Computed values

[r2SCAN meta-GGA] Re (P63/mmc), free-standing 0.74 nm diameter [2-1-10] nanowire, 8 atoms per repeat (remark: partly reconstructed from the ideal cut): average change in bond distances from the unrelaxed bulk cut to the optimized geometry = -1.1 %, maximum wire width measured from nucleus to nucleus = 5.9 Å